Within SevenNet-0 (machine-learned potential), the (100) facet of NpRu<sub>2</sub>Si<sub>2</sub> (space group I4/mmm) (4.1 Å thick layer) is found to have a surface energy of 1.33 J/m².

The (111) surface of L12 TiAl3 (space group Pm-3m) (9.1 Å film) was studied in rev-vdW-DF2, where its work function equals 4.45 eV.

Within DFT (LDA), Ca<sub>5</sub>Sc<sub>3</sub> (space group Cmmm) is found to have a density of states within about 0.4 eV of the Fermi level of 1.909 states/eV per atom.

Within r2SCAN+D3(BJ), a bismuth dopant on a tellurium site (Bi_Te) (site 3 of 4) in HfSnTe4 (space group P3m1) (1 in 16) is found to have a substitution energy of 1.86 eV.

Within rVV10, a two-dimensional (2D) nanosheet of UO<sub>2</sub>F<sub>2</sub> (space group R-3m) (3L) is found to have an ionization potential of 9.03 eV.

Within DFT-HSE06, Mg on the Hg site in cinnabar-type HgTe (x_Mg = 8.33%) is found to have a lattice constant a of 4.629 Å, a lattice constant c of 10.41 Å, a mean distance from the doped site to its 2 nearest neighbours of 2.798 Å and a change in volume per atom of -0.500 %.

A (11-20)-oriented film of FrZnBi (thickness ≈ 9 Å, P substituted for the outermost Bi) was studied in BEEF-vdW, where its ionization potential equals 3.39 eV.

Within DFT-PBEsol, the (010) facet of TiIn<sub>2</sub> (space group Cmmm) (13.1 Å thick layer) is found to have a surface energy of 1.12 J/m².